Simulation summary

Compound; Space group; System; Functional; Remark; Specific surface energy [J/m2]
V₂Pt; I4/mmm; (101) facet, thickness t = 12.9 Å; r2SCAN+SOC; doubtful: it includes the strain energy of another functional's geometry; 2.6
Pt₄AgCu₅; P4/mmm; (101) facet, thickness t = 8.1 Å; LDA; doubtful: it includes the strain energy of another functional's geometry; 2.5
V2GaC; P63/mmc; (10-10) surface, 7.5 Å film; HSE06; doubtful: it includes the strain energy of another functional's geometry; 3.2
Fe₄Co₃; R-3m; (0001) facet, thickness t = 11.3 Å; HSEsol; doubtful: it includes the strain energy of another functional's geometry; 2.6
V4GaGe; P4/mmm; (101) surface, 11.7 Å film; r2SCAN; doubtful; 2.2
Pd₂PtGe₂; Cmc2₁; (010) facet, thickness t = 20.4 Å; PBEsol; -; 1.1
TaW₂Mo; Fm-3m; (110) facet, thickness t = 6.7 Å; r2SCAN; -; 3.4
Y3PtZn2; P-3m1; (11-20) surface, 9.8 Å film; PET-OMAD-S (machine-learned potential); -; 1.0